Calculated properties

crystal	case	theory	atomic spin population (Voronoi partitioning) [electrons]	PAW-sphere s spin population of the atom [electrons]	net p-electron spin within the atom's projector augmented-wave sphere [electrons]	d-projected spin magnetization within the atom's PAW sphere [electrons]
Si	carbon interstitial (Cᵢ), charge -1, spin 1/2, about Cs symmetry, nucleus: Si with 1 C at 1.81 Å and 3 Si at 2.32 to 2.44 Å, 2.71 Å from the atom with the most spin	HSE06 hybrid DFT	0.019	0.005	-0.002	0.005